DFT results

Compound  Symmetry  Functional  Result
Hf2V3Ru  R-3m, rhombohedral  DFT (r2SCAN)  average Bader volume per Hf atom 15.3 Å^3; average Bader volume per V atom 14.2 Å^3; average Bader volume per Ru atom 23.2 Å^3
TaNb3Mo4  Pmmm, orthorhombic  DFT (r2SCAN)  density of states at the Fermi level 0.57 per eV per atom
Nb12RuAl3  Pmmm  DFT (r2SCAN)  niobium 4d occupation number per atom 4.3; occupied Nb 4d band centre relative to E_F -1.95 eV; ruthenium 4d occupation number per atom 7.2; occupied Ru 4d band centre relative to E_F -2.72 eV; aluminum 3p occupation number per atom 2.2; occupied Al 3p band centre relative to E_F -2.51 eV
ScNi6Al6  Immm  DFT (r2SCAN)  Sc 3d PDOS at E_F (states/eV/Sc atom) 0.80; Ni 3d PDOS at E_F (states/eV/Ni atom) 0.58; Al 3p PDOS at E_F (states/eV/Al atom) 0.36
Mo3CrGa2C2  P3m1, trigonal  DFT (r2SCAN)  maximum ρλ over the transport axes 77.2 ×10⁻¹⁶ Ω m²; spin polarization of the current -14 %
YRuCuSi2  I-4m2, tetragonal  DFT (r2SCAN)  imaginary part of the interband dielectric function at 0.5 eV 83; imaginary part of the interband dielectric function at 0.75 eV 56; imaginary part of the interband dielectric function at 1 eV 44; imaginary part of the interband dielectric function at 1.25 eV 27; imaginary part of the interband dielectric function at 1.5 eV 20; imaginary part of the interband dielectric function at 2 eV 15
Pd2RhTe4  C2/m, monoclinic  DFT (r2SCAN)  optical reflectivity R at 450 nm 55 %; optical reflectivity R at 550 nm 59 %; optical reflectivity R at 633 nm 60 %; optical reflectivity R at 650 nm 61 %
VNi3Ga2  P4/mmm, tetragonal  DFT (r2SCAN)  K_0 182 GPa
Ce3AlCrS7  P6_3, hexagonal  DFT (r2SCAN)  cerium 5d occupation number per atom 1.7; cerium 4f occupation number per atom 1.2; occupied Ce 4f band centre relative to E_F -0.78 eV; aluminum 3p occupation number per atom 1.6; chromium 3d occupation number per atom 4.8; occupied Cr 3d band centre relative to E_F -2.72 eV
La2Mg3Sn2  C2/m, monoclinic  DFT (r2SCAN)  density of states at the Fermi level 0.65 per eV per atom
YMgGa3  Cmcm, orthorhombic  DFT (r2SCAN)  EFG tensor eigenvalue V_zz for Y -1.65 ×10²¹ V/m²; Y quadrupolar asymmetry parameter η_Q 0.10; EFG tensor eigenvalue V_zz for Mg -1.32 ×10²¹ V/m²; Mg quadrupolar asymmetry parameter η_Q 0.21; Mg quadrupolar coupling magnitude 6.37 MHz; Mg NQR frequency ν_NQR (highest line) 1.90 MHz
Th4GeAsTe2  P2/m  r2SCAN+rVV10  mean imaginary part of the interband dielectric function from 800 to 2500 nm 22